Simulation summary

## NiCuAl₄ (No. 164)
hybrid DFT (HSE06) results
remark: doubtful: it includes the strain energy of another functional's geometry
formation energy: -0.2 eV/atom

## Ti3C2Si (P63/mmc), Be substituting for Si, 1 in 8
DFT (PBEsol) results
substitution energy: 1.6 eV

## YZrN₂ (No. 166), (10-10)-oriented surface, 9.5-Å-thick slab
DFT (r2SCAN) results
density of states within about 0.2 eV of the Fermi level: 0.350 states/eV per atom

## BaIrNiSi2 (I-4m2), Ag substituting for Ir, 1 in 5
DFT (PBEsol) results
substitution energy: 1.9 eV